First-principles data

scalar-relativistic CCSD(T) predicts that the Sr–Tc pair (neutral atoms, isolated) (lowest-energy electronic solution found, vs. two non-interacting atoms) (remark: not checked against measurements) has an interaction energy (0.45 Å apart) of 3386.4 eV, an interaction energy (0.5 Å apart) of 2418.5 eV, an interaction energy (0.6 Å apart) of 1338.8 eV, an interaction energy (0.7 Å apart) of 804.6 eV, an interaction energy (0.8 Å apart) of 500.3 eV and an interaction energy (0.9 Å apart) of 311.6 eV.
scalar-relativistic r2SCAN gives the O–F pair (neutral atoms, isolated) (lowest-energy electronic solution found, vs. two non-interacting atoms) (remark: not checked against measurements; the basis may hold a barely bound electron too tightly) an interaction energy (0.7 Å apart) of 47.88 eV.
scalar-relativistic ωB97M-V predicts that the Au–Hg pair (neutral atoms, isolated) (lowest-energy electronic solution found, vs. two non-interacting atoms) (remark: not checked against measurements) has an interaction energy (1.6 Å apart) of 29.71 eV, an interaction energy (1.8 Å apart) of 11.87 eV, an interaction energy (2 Å apart) of 4.188 eV, an interaction energy (2.2 Å apart) of 1.034 eV, an interaction energy (2.4 Å apart) of -0.135 eV and an interaction energy (2.6 Å apart) of -0.469 eV.
scalar-relativistic MP2 predicts that a homonuclear pair of neutral chlorine atoms in isolation (lowest-energy electronic solution found, vs. two non-interacting atoms) (remark: not checked against measurements) has an interaction energy (1.4 Å apart) of 7.875 eV, an interaction energy (1.5 Å apart) of 3.218 eV, an interaction energy (1.6 Å apart) of 0.399 eV, an interaction energy (1.8 Å apart) of -2.116 eV and an interaction energy (2 Å apart) of -2.578 eV.